| Crystal | Symmetry | Case | Method | Remark | d(Re–C) for the 4 closest C atoms [angstrom] | Re–C stretching force constant for the 4 nearest C neighbors [eV/Å²] |
|---|---|---|---|---|---|---|
| C | Fd-3m | Re on C's site, charge -1 | GGA-PBEsol | from a small supercell, whose images affect the defect strongly | 1.84 | 35.5 |